First-principles data

Q: What does r2SCAN give for a (100) film of LaAgAsF (roughly 8 angstroms thick, using the ordered phase's crystallographic axes)?
A: The ionization potential is 3.72 eV.